Formula & Method & Remark & Harmonic free energy of adsorption at 10 Pa (200 °C) [eV] & Harmonic free energy of adsorption at 10 Pa (300 °C) [eV] & Harmonic free energy of adsorption at 10 Pa (400 °C) [eV] \\
\hline
MoBr$_3$/MoSi$_2$(10$\bar{1}$1) (hexagonal phase, Si termination) & r2SCAN+rVV10//rev-vdW-DF2 & the same calculation in rev-vdW-DF2 missed its lab check on binding energies; the surface itself rearranges; some starts fell apart, so it may be short-lived & -2.45 & -2.15 & -1.85 \\
SiCl$_2$I$_2$ adsorbed on the (010) surface of NiSi with mixed Ni/Si termination (lattice parameters b < a < c) & rev-vdW-DF2 & this method missed its lab check on binding energies & 0.43 & 0.69 & 0.94 \\
adsorbate cyclo[CH(SiI$_3$)CHCHCHCH] on a Ti$_5$Si$_3$(0001) slab with Si and Ti both in the terminating layer & optB88-vdW//rev-vdW-DF2 & the same calculation in rev-vdW-DF2 missed its lab check on binding energies; the program warned about an electronic state; some starts fell apart, so it may be short-lived & -0.90 & -0.58 & -0.26 \\
RuCl2(CO)3 on the Al/Ru-terminated (110) surface of RuAl & RPBE//rev-vdW-DF2 & the same calculation in rev-vdW-DF2 missed its lab check on binding energies & -1.20 & -0.88 & -0.57 \\
NiCl$_2$_ads on nickel (111) & rev-vdW-DF2 & this method missed its lab check on binding energies & -1.91 & -1.65 & -1.40 \\
CH$_3$NHCH$_2$CH$_2$N(CH$_3$)CH$_3$ adspecies on the Al termination of Ni$_2$Al$_3$(10$\bar{1}$1) & optB88-vdW//rev-vdW-DF2 & the same calculation in rev-vdW-DF2 missed its lab check on binding energies & -0.36 & -0.05 & 0.26 \\
CH$_3$F(ads) on the mixed Si–Ti termination of C54-TiSi$_2$(131) (unit cell edges a < b < c) & RPBE//rev-vdW-DF2 & the same calculation in rev-vdW-DF2 missed its lab check on binding energies & 0.75 & 0.96 & 1.17 \\
Ta(CH$_3$O)$_5$ adsorbed on the nitrogen-terminated (10$\bar{1}$1) face of epsilon-phase TaN & rev-vdW-DF2 & this method missed its lab check on binding energies; some starts fell apart, so it may be short-lived & -2.76 & -2.39 & -2.02 \\